EAM (force field) run on CuNiCo (#44) (remark: without LO-TO splitting) finished: top optical phonon = 266 cm-1
r²SCAN run on AuRb3I2 (#71) (remark: without LO-TO splitting) finished: top optical phonon = 87 cm-1